DFT results

Compound	Space group	Case	Functional	Remark	Result
copper gallium oxide	No. 160	-	revPBE+U	-	DOS within ~0.2 eV of E$_F$ 0.239 states/eV per atom; Fermi-surface average of v$_F$ 1.485 10⁵ m/s
TaSi$_4$C$_4$Sn	No. 160	-	rev-vdW-DF2	-	DOS within ~0.2 eV of E$_F$ 0.346 states/eV per atom
CdSn$_3$O$_4$	No. 99	-	PBE+D3(BJ)	-	DOS within ~0.2 eV of E$_F$ 0.074 states/eV per atom
NiFe	No. 166	-	PBEsol	doubtful	DOS within ~0.2 eV of E$_F$ 0.851 states/eV per atom
SnPdCuAg	No. 6	-2.4% biaxial strain in the (100) plane	r²SCAN	-	DOS within ~0.2 eV of E$_F$ 0.329 states/eV per atom; strain energy per atom 9.252 meV atom⁻¹; mean in-plane stress σ$_∥$ (positive = tensile) -3.711 GPa
WVS2Se2	No. 156	at 1.5 GPa	optB86b-vdW	-	DOS within ~0.2 eV of E$_F$ 0.303 states/eV per atom; spin polarization ratio near the Fermi energy -34.91 %; highest spin moment of any atom 0.707 Bohr magnetons
B2 lithium auride	-	+1.5% shear strain between [001] and [110]	PBE	-	DOS within ~0.2 eV of E$_F$ 0.246 states/eV per atom
NbWO$_4$	No. 65	-0.5% uniaxial strain along [010]	LDA	-	DOS within ~0.2 eV of E$_F$ 0.463 states/eV per atom; strain energy per atom 0.491 meV atom⁻¹; uniaxial stress (+ tensile, − compressive) -2.867 GPa
ZnSn$_3$O$_4$	No. 221	-	PBEsol+D3(BJ)	-	DOS within ~0.2 eV of E$_F$ 0.241 states/eV per atom
NiCoAs$_2$	No. 164	-2.4% uniaxial strain along [11-20]	r²SCAN	-	DOS within ~0.2 eV of E$_F$ 0.637 states/eV per atom; Fermi-surface average of v$_F$ 4.466 10⁵ m/s
TiIrCoAl	Pmmm	-	LDA (VWN)	-	DOS within ~0.2 eV of E$_F$ 0.659 states/eV per atom; Fermi-surface average of v$_F$ 2.889 10⁵ m/s; spin polarization ratio near the Fermi energy 10.04 %; highest spin moment of any atom 0.606 Bohr magnetons
LaSr	No. 187	-	MS2	-	DOS within ~0.2 eV of E$_F$ 1.643 states/eV per atom; Fermi-surface average of v$_F$ 2.365 10⁵ m/s
PdPt$_3$GeSi$_3$	No. 6	+1% uniaxial strain along [010]	r²SCAN	-	DOS within ~0.2 eV of E$_F$ 0.231 states/eV per atom; strain energy per atom 0.663 meV atom⁻¹; uniaxial stress (+ tensile, − compressive) 1.487 GPa
AuPdTi$_2$	No. 25	-0.75% uniaxial strain along [001]	PBE	-	DOS within ~0.2 eV of E$_F$ 1.132 states/eV per atom; Fermi-surface average of v$_F$ 2.661 10⁵ m/s; strain energy per atom 0.479 meV atom⁻¹; uniaxial stress (+ tensile, − compressive) -1.347 GPa
SnPbTe$_2$	No. 51	-1% biaxial strain in the (001) plane	WC	doubtful	DOS within ~0.2 eV of E$_F$ 0.104 states/eV per atom
CaMnFeP2	I-4m2	-2% biaxial strain in the (001) plane	r²SCAN	-	DOS within ~0.2 eV of E$_F$ 0.838 states/eV per atom
NbTiBa$_2$O$_6$	No. 123	at 7.5 GPa	AM05	-	DOS within ~0.2 eV of E$_F$ 0.186 states/eV per atom
ReWSe$_4$	No. 187	-	r²SCAN	-	DOS within ~0.2 eV of E$_F$ 0.373 states/eV per atom; spin polarization ratio near the Fermi energy 73.20 %; highest spin moment of any atom 0.780 Bohr magnetons
PdFeSi$_4$	No. 166	-	r2SCAN+rVV10	-	DOS within ~0.2 eV of E$_F$ 0.300 states/eV per atom
HfCo3C2	P6/mmm	-	revPBE	-	DOS within ~0.2 eV of E$_F$ 0.687 states/eV per atom
ReWS$_3$Te	No. 156	-	vdW-DF-C09	-	DOS within ~0.2 eV of E$_F$ 0.447 states/eV per atom
EuAg3Hg2	Cmmm	-	LDA (VWN)	doubtful	DOS within ~0.2 eV of E$_F$ 0.740 states/eV per atom; spin polarization ratio near the Fermi energy 38.14 %
AlB2-type scandium diboride	-	-0.5% uniaxial strain along [1-100]	PBE	-	DOS within ~0.2 eV of E$_F$ 0.304 states/eV per atom; Fermi-surface average of v$_F$ 6.040 10⁵ m/s; strain energy per atom 0.410 meV atom⁻¹; uniaxial stress (+ tensile, − compressive) -2.490 GPa
3R-tantalum disulfide	-	-	PBE+D3(BJ)	-	DOS within ~0.2 eV of E$_F$ 0.728 states/eV per atom; Fermi-surface average of v$_F$ 2.789 10⁵ m/s; shear modulus (VRH average) 35.66 GPa; Young's modulus E in the Hill approximation 88.79 GPa; second-order elastic constant C$_{11}$ 206.1 GPa; second-order elastic constant C$_{12}$ 66.93 GPa
InAg$_4$Y	No. 216	-1.5% biaxial strain in the (001) plane	vdW-DF	doubtful	DOS within ~0.2 eV of E$_F$ 0.085 states/eV per atom
Ni$_5$Lu	No. 191	+2% uniaxial strain along [1-100]	PBE	-	DOS within ~0.2 eV of E$_F$ 1.037 states/eV per atom; spin polarization ratio near the Fermi energy -33.39 %; highest spin moment of any atom 0.374 Bohr magnetons; strain energy per atom 3.059 meV atom⁻¹; uniaxial stress (+ tensile, − compressive) 3.582 GPa
Cd2MoSiO6	Fm-3m	-	r²SCAN	-	DOS within ~0.2 eV of E$_F$ 0.296 states/eV per atom; spin polarization ratio near the Fermi energy 86.25 %; highest spin moment of any atom 0.967 Bohr magnetons
AuCoNbY	No. 38	at 3 GPa	PBEsol	-	DOS within ~0.2 eV of E$_F$ 0.526 states/eV per atom; Fermi-surface average of v$_F$ 3.416 10⁵ m/s
CuAl	No. 187	+1% uniaxial strain along [1-100]	PBEsol	-	DOS within ~0.2 eV of E$_F$ 0.247 states/eV per atom; Fermi-surface average of v$_F$ 8.249 10⁵ m/s; strain energy per atom 0.168 meV atom⁻¹; uniaxial stress (+ tensile, − compressive) 0.821 GPa
La2Ag4ZnGa	R-3m	-	PBE	-	DOS within ~0.2 eV of E$_F$ 0.549 states/eV per atom
1T-titanium diselenide	-	at 1 GPa	LDA (VWN)	-	DOS within ~0.2 eV of E$_F$ 0.330 states/eV per atom; Fermi-surface average of v$_F$ 4.387 10⁵ m/s
NiPtFe$_6$	No. 123	+1.5% uniaxial strain along [110], other dimensions held	SCAN	-	DOS within ~0.2 eV of E$_F$ 0.616 states/eV per atom; spin polarization ratio near the Fermi energy -60.80 %; highest spin moment of any atom 2.976 Bohr magnetons